W on Ga's site with added H near the interface of amorphous SiO2 on amorphous InGaZnO4, 2.7 Å into the amorphous InGaZnO4 from interface 1 | HISS (remark: one site in one model; one charge is only metastable; the glass itself may hold the carrier; the passivant doesn't stay bonded at the defect; includes a wider rearrangement of the stack; an unsure charge correction; its depth differs with its charge; the same calculation in HSE06 missed its lab check) | transition level above valence band of amorphous InGaZnO4 (+4/+2): 3.82 eV | transition level above valence band of amorphous InGaZnO4 (+4/+1): 3.57 eV